Computed values

| Crystal | Functional | Remark | Result |
|---|---|---|---|
| cubic NbO(100)/cubic Si(100) junction | r2SCAN+rVV10 | - | shortest distance across 2.51 Å; interface dipole -1.36 eV |
| tetragonal MoSi2(101)/orthorhombic LaYO3(001) junction | r2SCAN+rVV10 | - | shortest distance across 1.71 Å; interface dipole 3.34 eV |
| AlN(0001) with a TiGa3 overlayer | r2SCAN | - | interface energy 1.80 J/m² |
| GaAs1−xSbx (x = 0.9375)/In0.25Ga0.75As0.5625Sb0.4375 heterojunction (substrate: InAs(110)) | HSE06 + spin-orbit coupling | - | electron barrier from the first layer into the second -0.608 eV; hole barrier from the first layer into the second 0.194 eV; theoretical first layer's gap 0.544 eV; theoretical second layer's gap 0.130 eV |
| P63mc AlN(10-10) on I41/a BaAu2O4(100) | r2SCAN+rVV10 with HSE06 band edges | - | valence offset (film less substrate) -0.25 eV; conduction offset (film less substrate) 2.39 eV |
| tetragonal WO3(001) on top of tetragonal SnO(001) | r2SCAN+rVV10 with HSE06 band edges | - | valence offset (film less substrate) -2.00 eV; conduction offset (film less substrate) -0.58 eV |
| amorphous Tm0.8Ta0.2O1.7 on 4H-SiC | r2SCAN with hybrid band edges | a learned potential made the glass; 4f levels left out | hole barrier 2.32 eV |
| cubic FeRh(100)/monoclinic Ni3Sn4(001) junction | r2SCAN+rVV10 | - | work of separation 4.09 J/m²; shortest distance across 2.62 Å; contact potential -0.09 eV |